Computed values

Ga4BP5 (R3m), (11-20) surface, 3.7 Å film by PET-OMat-S (machine-learned potential) -> surface energy 0.46 J/m2
Ti3Ni (Cmcm), (001) surface plane, 4.1-Å-thick slab by r2SCAN -> nearest-neighbor distance averaged over all atoms 2.365 Å, height difference between the highest and lowest nuclei in the film 1.902 Å, shortest interatomic distance 2.304 Å
LiNbO3-type MgTiO3 (R3c), (11-20) surface plane, 10.1-Å-thick slab by vdW-DF3-opt1 -> computed bandgap energy 2.97 eV [lab value: bulk MgTiO3 (geikielite, R-3): band gap = 3.7 eV]
Sn2Te5 (C2/m) by r2SCAN -> cell volume per atom 36.8 Å³ per atom
ZrWN2 (P-6m2), oxygen-for-nitrogen substitution (next to 2 W and 3 Zr), on 1 of 16 sublattice sites by r2SCAN -> density of states within about 0.4 eV of the Fermi energy 0.368 states/eV per atom
Ag5InF8 (I-4), neutral O interstitial, 28-atom cell by PBEsol+D3(BJ) -> cell spin magnetic moment 2.073 μ_B, maximum local spin moment 0.676 μ_B
KScSe2, (11-20) film, about 14 Å thick (on the ordered crystal's own axes), with Cs for the outermost K by HSE06 -> CBM depth below vacuum 1.69 eV
damiaoite (PtIn2), (311) surface plane, 7.7-Å-thick slab by HSE06 -> density of states within about 0.2 eV of the Fermi energy 0.438 states/eV per atom
Cu3AsS4 (Pmn21), tellurium-for-copper substitution (site 2 of 2), on 1 of 12 sublattice sites by r2SCAN (remark: doubtful: it includes the strain energy of another functional's geometry) -> ΔE_sub 3.02 eV
Nb2C (P-3m1), lead-for-niobium substitution, on 1 of 18 sublattice sites by HSE06 -> ΔE_sub 4.09 eV
Ca2Pd2Si (Fdd2), hafnium-for-calcium substitution, on 1 of 12 sublattice sites by SevenNet-0 (machine-learned potential) -> ΔE_sub 0.95 eV
ZrCuAl (P-6m2), (11-20) surface plane, 6.3-Å-thick slab by WC (remark: doubtful: it includes the strain energy of another functional's geometry) -> surface energy 2.10 J/m2
ordered Cd0.6Zn0.4S (Cm) by r2SCAN -> ΔH_f -0.86 eV atom⁻¹
Y2PdAs2 (P63mc), (11-20) surface, 6.4 Å film by r2SCAN -> valence band maximum below the vacuum level 3.97 eV
Hf4ZrSe8Te2 (P3m1), neutral vacant hafnium site (site 2 of 4), 45-atom supercell, elemental reference states by PET-MAD-S 1.6 (machine-learned potential) (remark: doubtful: it includes the strain energy of another functional's geometry) -> defect formation enthalpy ΔH_f 5.36 eV
Mn2CoGa (F-43m), Li substituting for Ga, 1 in 8 by r2SCAN -> density of states within about 0.4 eV of the Fermi energy 0.574 states/eV per atom, near-E_F spin polarization -13.05 %, cell spin magnetic moment 62.22 μ_B, maximum local spin moment 3.641 μ_B
MoBr4 (C2/m) by vdW-DF -> maximum local spin moment 0.811 μ_B
UCuSb2 (P4/nmm), (100) surface, 12.9 Å film by MACE-MPA-0 (machine-learned potential) -> surface energy 0.87 J/m2
Zr4FeGa (P4/mcc) by MACE-MPA-0 (machine-learned potential) -> lowest optical phonon frequency at Γ (imaginary shown as negative) 73.70 cm^-1
Li2CuAgO4 (Pmm2) by PBEsol -> density of states within about 0.4 eV of the Fermi energy 0.416 states/eV per atom, highest Γ-point phonon frequency of the simulation cell 630.8 cm^-1
Fe4IrCoGe2 (P-4m2) by r2SCAN -> unit-cell parameter a 4.075 Å, c-axis length 5.888 Å
HfFeGe (P4/nmm), (001) surface plane, 18.7-Å-thick slab by LDA (remark: doubtful: it includes the strain energy of another functional's geometry) -> surface energy 1.22 J/m2
ScHfIrCu (F-43m), (110) surface, 4.5 Å film by r²SCAN+D3(BJ) -> work function Φ 3.67 eV
BaLa2FeS5 (I4/mcm) by HSE06 -> computed energy gap between occupied and unoccupied states 1.387 eV, maximum local spin moment 3.406 μ_B
Au2Cu3 (R-3m), (0001) surface plane, 7.1-Å-thick slab by r2SCAN (remark: doubtful) -> density of states within about 0.2 eV of the Fermi energy 0.206 states/eV per atom
H6Cu3ZnO6Cl2 (P-3m1), neutral O vacancy, 36-atom cell by r2SCAN -> cell spin magnetic moment 4 μ_B, maximum local spin moment 0.704 μ_B
SrScSb (P4/nmm) by r2SCAN -> cell volume per atom 30.1 Å³ per atom
Zr2TiRuN4 (P21/m), (010) surface plane, 4.8-Å-thick slab by SevenNet-0 (machine-learned potential) -> surface energy 1.58 J/m2
Ga7P6As (R3), neutral vacant gallium site (site 1 of 3), 28-atom supercell, elemental reference states by r²SCAN+D3(BJ) (remark: doubtful: it includes the strain energy of another functional's geometry) -> defect formation enthalpy ΔH_f 4.92 eV
AgCuIn2Te2S2 (Fmm2) by HSE06 (remark: doubtful: it includes the strain energy of another functional's geometry) -> ΔH_f -0.45 eV atom⁻¹
K8Na3Tl13 (R-3m), neutral sodium-on-thallium antisite defect (next to 5 K, 1 Na and 6 Tl), 24-atom supercell, elemental reference states by HSE06 (remark: doubtful: it includes the strain energy of another functional's geometry) -> defect formation enthalpy ΔH_f 0.67 eV
HgGeSe (P3m1), (11-20) surface plane, 7.9-Å-thick slab by HSE06 -> computed min. direct gap 1.155 eV